DFT results

Formula, Case, Method, Minimum Cu-Ir internuclear distance [angstrom], Q_Bader of solute Cu [e], "Segregation-induced normal expansion of the grain boundary, relative to the undecorated boundary [angstrom]"
Cu segregated to the Σ11 (113)[1-10] symmetric tilt GB in face-centred cubic Ir, "sitting substitutionally on Ir positions, solute excess counted as 2.72 solute atoms per nm²", r2SCAN, 2.54, 0.37, -0.04